Calculated properties

## SrCu2AlS4 [I-42m]
r2SCAN meta-GGA results
zz component of the Sr electric-field-gradient tensor in its principal axis system: 0.06 ×10²¹ V/m²
Sr quadrupolar asymmetry parameter η_Q: 0.00
Sr NQCC (absolute value): 0.431 MHz
highest Sr NQR frequency: 0.072 MHz
zz component of the Cu electric-field-gradient tensor in its principal axis system: 1.61 ×10²¹ V/m²
Cu quadrupolar asymmetry parameter η_Q: 0.00

## PdCu3Au4 [P4/mmm]
r2SCAN meta-GGA results
Bader partial charge averaged over Pd sites: 0.05 e
Bader partial charge averaged over Cu sites: 0.38 e
Bader partial charge averaged over Au sites: -0.29 e

## Cs2US4 [I4/mmm]
r2SCAN+rVV10 shifted to the HSE06 gap results
static refractive index n(0): 2.57
ε_∞: 6.61
refractive index n (λ = 589 nm): 1.96
long-wavelength birefringence: 0.243
birefringence at 589 nm: 1.504
optical absorption edge at 1 μm⁻¹ (direct transitions only): 1.46 eV

## Ba2BiAs [Cmcm]
r2SCAN+rVV10 results
Bader partial charge averaged over Ba sites: 1.25 e
Bader partial charge averaged over Bi sites: -1.05 e
Bader partial charge averaged over As sites: -1.44 e

## Co4NiRhIr2 [P4/mmm]
r2SCAN meta-GGA results
Bader partial charge averaged over Co sites: 0.41 e
Bader partial charge averaged over Ni sites: 0.05 e
Bader partial charge averaged over Rh sites: -0.26 e
Bader partial charge averaged over Ir sites: -0.71 e

## AgNiTe2 [R-3m]
r2SCAN meta-GGA results
DOS at E_F with SOC: 0.49 per eV per atom

## cubic perovskite rubidium manganese trichloride
r2SCAN+U results
net magnetic moment μ: 0.00 μB/atom

## C15H12CuIN2O [P-1]
r2SCAN+rVV10 results
average Bader volume of N: 12.5 Å3
average Bader volume of H: 6.9 Å3
average Bader volume of Cu: 14.7 Å3
average Bader volume of C: 10.3 Å3
average Bader volume of O: 16.2 Å3
average Bader volume of I: 49.4 Å3

## Rb4ScPu3Se8 [R-3m]
r2SCAN+rVV10 results
net magnetic moment μ: 0.94 μB/atom

## TiFeNiAl [F-43m]
r2SCAN meta-GGA results
bulk elastic modulus: 166 GPa

## Mg2Pt9Cu [P4/mmm]
r2SCAN meta-GGA results
formation energy from the elements: -0.47 eV/atom

## Y5ScIr6 [Cmmm]
r2SCAN meta-GGA results
reflectance at 450 nm: 31 %
reflectance at 550 nm: 53 %
reflectance at 633 nm: 67 %
reflectance at 650 nm: 67 %

## C14 YOs2, 189Os Mössbauer spectrum
r2SCAN meta-GGA results
average isomer shift relative to a ¹⁸⁹Ir source: -1.38 mm/s

## YSc2ZrSb2 [I4mm]
r2SCAN meta-GGA results
electronic DOS at the Fermi energy: 0.79 per eV per atom

## Sc3MnCu2 [P4/mmm]
r2SCAN meta-GGA results
d ln μ/d ln V of the magnetic moment μ: 0.68
bulk modulus: 79.9 GPa

## LiSr2AlSi2 [Ibam]
r2SCAN meta-GGA results
plasma frequency: 0.49 eV
root-mean-square Fermi velocity: 2.45 ×10⁵ m/s
ρλ: 526 ×10⁻¹⁶ Ω m²
ω_p,min: 0.26 eV
maximum plasma frequency: 0.58 eV
ρ × λ (best axis): 389 ×10⁻¹⁶ Ω m²

## Ba5Au2Zn [I4/mcm]
r2SCAN meta-GGA results
elastic tensor component C11: 26.9 GPa
elastic tensor component C12: 17.8 GPa
elastic tensor component C13: 16.2 GPa
elastic tensor component C33: 26.0 GPa
elastic tensor component C44: 5.9 GPa
elastic tensor component C66: 7.5 GPa

## LaMg2Au4Zn [R-3m]
r2SCAN meta-GGA results
elastic tensor component C11: 138 GPa
elastic tensor component C12: 62.8 GPa
elastic tensor component C13: 68.6 GPa
elastic tensor component C33: 107 GPa
elastic tensor component C44: 19.1 GPa
elastic tensor component C14: -11.8 GPa

## ullmannite-type NiSbSe
r2SCAN meta-GGA results
ε″ (interband, 0.5 eV): 82
ε″ (interband, 0.75 eV): 25
ε″ (interband, 1 eV): 23
ε″ (interband, 1.25 eV): 26
ε″ (interband, 1.5 eV): 20
ε″ (interband, 2 eV): 19

## U2CoC2H [Immm]
r2SCAN meta-GGA results
plasma frequency: 2.81 eV
root-mean-square Fermi velocity: 2.16 ×10⁵ m/s
ρλ: 17.8 ×10⁻¹⁶ Ω m²
ω_p,min: 1.47 eV
maximum plasma frequency: 3.69 eV
ρ × λ (best axis): 11.3 ×10⁻¹⁶ Ω m²

## La3Mg2Ga [Cmmm]
r2SCAN meta-GGA results
elastic tensor component C11: 82.3 GPa
elastic tensor component C12: 8.1 GPa
elastic tensor component C13: 30.6 GPa
elastic tensor component C22: 67.8 GPa
elastic tensor component C23: 35.3 GPa
elastic tensor component C33: 56.4 GPa

## W3Mo [Cm]
r2SCAN meta-GGA results
remark: metallic, and in good metals electrons carry most of the heat
ratio of bulk to shear moduli (K/G): 2.01
longitudinal wave velocity: 5.50 km s⁻¹
shear-wave speed c_s: 3.01 km s⁻¹
mean acoustic wave velocity: 3.35 km s⁻¹
Θ_D: 398 K
minimum lattice thermal conductivity κ_min: 1.0 W/(m·K)

## Ag4OF2 [C2/m]
r2SCAN meta-GGA results
zz component of the O electric-field-gradient tensor in its principal axis system: -7.42 ×10²¹ V/m²
O quadrupolar asymmetry parameter η_Q: 0.44
O NQCC (absolute value): 4.59 MHz
highest O NQR frequency: 1.33 MHz
zz component of the F electric-field-gradient tensor in its principal axis system: 4.90 ×10²¹ V/m²
F quadrupolar asymmetry parameter η_Q: 0.28

## Ba2SrMoO6 [P21/c]
r2SCAN with spin–orbit coupling results
spin splitting of the valence band: 0.00 meV
valence-band spin-splitting constant: 0.00 eV Å
conduction-band spin splitting Δ_c: 0.00 meV
spin-splitting parameter α of the conduction band: 0.00 eV Å